Simulation summary

Calculations on the (02-21) surface of Lu2OsAl3 [R-3m] with DFT-r2SCAN yield a work function φ of 3.82 eV.